First-principles data

| compound | space group | functional | enthalpy of formation [eV per atom] |
|---|---|---|---|
| VBeLiO₄ | Cmcm | r2SCAN meta-GGA | -2.6 |